Calculated properties

[PBEsol] NaLiS2 in No. 194, uniaxially strained by +0.8% along [1-100]: calculated VBM–CBM gap = 0.8 eV
[r²SCAN] ZrNbO4 in No. 115, biaxially strained by +1.5% in the (001) plane: unit-cell parameter a = 3.629 Å, lattice constant c = 5.093 Å, ρ_calc = 6.144 g/cc, average nearest-neighbor distance ⟨dNN⟩ = 2.069 Å, distance from zirconium to the closest atom in its first coordination shell = 2.083 Å, longest Zr bond length in the first coordination shell = 2.083 Å